First-principles data

When the pre-reaction complex for the gas-phase abstraction reaction AlH(CH3)2 + OH → AlH(CH2)(CH3) + H2O (total electron spin 1/2) is calculated with ωB97M-V//ωB97X-D3(BJ) (remark: not checked against measurements), the H(298 K) − ΣH(free reactants, 298 K) is -218.3 kJ mol⁻¹.
We ran r2SCAN+rVV10 on a freestanding (001)-oriented HfO2 thin film 6 cation layers thick, cut from the ferroelectric orthorhombic Pca2_1 phase (polar axis [001], 1×2 slab with 2 OH⁻ added to the positively poled face and 2 H⁺ to the negatively poled face, 2 Hf replaced by Al and 1 O removed per 52 Å² cell, Al in the outermost cation layer of the positively poled face) (remark: this method missed its lab check; includes a lasting rearrangement of the host; the doped film is only metastable with the dopants in the middle) and found that its segregation energy relative to the film center (negative = favorable) is -0.883 eV per Al.
When the reaction O-[C10H23Si]* + MoCl5 → O-MoCl4* + [C10H23Si]Cl at a full inhibitor layer of (dimethylamino)dimethyl(octyl)silane (bound by SiMe2(nOct)(NMe2) + H* → SiC10H23* + C2H7N; 2.7 per nm²), less one molecule per cell, on a-Al2O3 (7.2 OH/nm²) (1.11 nm² surface unit cell, gas-phase pressure of 10 Pa) is calculated with transition-state theory on optB88-vdW//r2SCAN+rVV10 (remark: not checked against measurements; an unconfirmed saddle; energies may be too low, as the slab itself rearranged; one patch of a glass that a learned potential made; the slab has a lower form; with estimated vibrations), the log10 k_fwd (k_fwd in s⁻¹, adsorbed reactant) at 400 °C is 3.6.
We ran HSE06 + transition-state theory with r2SCAN prefactors on H interstitial in amorphous In-Zn-O (In:Zn = 5:1) (sample #4, 174 atoms) (remark: a learned potential made the glass; the activation energy is too high, to judge by measurements) and found that its E_a from an Arrhenius fit of the defect diffusivity over 100–400 °C, charge state +1 is 1.29 eV and its base-10 logarithm of the diffusivity prefactor D_0 in cm²/s in the +1 charge state, 100–400 °C is -1.8.
We ran dielectric-dependent range-separated hybrid r2SCAN on Re_W in free-standing monolayer Janus 2H-WSSe (remark: such values missed their lab check) and found that its (+/0) CTL above the VBM is 1.65 eV, its (+/0) CTL below the CBM is 1.12 eV, its vacuum-aligned ε(+1/0) is -4.47 eV, its (0/-) CTL above the VBM is 2.46 eV, its (0/-) CTL below the CBM is 0.30 eV and its vacuum-aligned ε(0/-1) is -3.65 eV.
When hydrogen interstitial in melt-quenched amorphous InGaZnO4 (3 K/ps) (sample #1, 168 atoms) is calculated with HSE06 (relaxed in HSE06) (remark: a learned potential made the glass; not checked against measurements; the RPA puts such levels lower in energy), the E_CBM − ε(+1/-1) for the lowest-energy site at each q (hydride only at q = -1) is -0.89 eV and the (+1/-1) charge transition level below the conduction band minimum, between the most stable site of each charge state is -0.62 eV.
We ran HSE06 on Ru in an interstitial position in ordered In0.75Al0.25As (P-43m) (atomically ordered alloy) (remark: a lower state may be missing; spin-orbit coupling matters here, and is left out; less sure for a partly filled d or f shell; this method missed its lab check) and found that its (+/0) CTL above the VBM is 0.67 eV and its (+/0) CTL below the CBM is 0.36 eV.
We ran HSE06-D3//r2SCAN+rVV10 on ZrCp(NMe2)3 adsorbed on amorphous SiO2 with 4.1 Si-CH3 per nm² (coverage 0.69 per nm², intact) (remark: not checked against measurements; one small patch, and a learned potential made the glass) and found that its E_ads (negative for stable adsorption) is -0.91 eV.
When SiCl3 on the mixed cobalt/silicon-terminated CoSi (100) surface is calculated with rev-vdW-DF2, the net charge of the adsorbed species by Bader analysis is -0.27 e, the adsorption-induced work function change at a coverage of one adsorbate per 1.17 nm² is 0.58 eV and the maximum harmonic vibrational wavenumber of the adsorbate is 505 cm⁻¹.
We ran r2SCAN+rVV10 on Sr-doped polar orthorhombic Hf0.5Zr0.5O2 (Pca2₁) with Sr on 6.25% of cation sites and charge-compensating vacancies on 3.12% of O sites (zero stress, single Hf15Zr15Sr2O62 SQS cell, homogeneous polarization switching with polar and spacer layers interchanged) and found that its V_TS per cation is 34.18 Å³ and its calculated band gap (at the transition state) is 4.22 eV.
When the etch step *AlH2 + *H → AlH3(g) (the Al is an adatom, and takes H from the terrace) on Al(111) with 0.9 H/nm² on the terrace (lateral cell area of 1.10 nm²) is calculated with r2SCAN+rVV10 (remark: the saddle may be that of another motion), the zero-point correction to the activation barrier is -0.01 eV.
We ran r2SCAN+rVV10 on scandium and tantalum co-doped Hf0.5Zr0.5O2, monoclinic P21/c polymorph, 3.12% and 3.12% of cation sites respectively (fully relaxed, single Hf15Zr15ScTaO64 SQS) and found that its average Born effective charge of Sc is 3.99 e, its average Born effective charge of Hf is 5.19 e, its average Born effective charge of Zr is 5.26 e, its average Born effective charge of Ta is 6.23 e and its average Born effective charge of O is -2.61 e.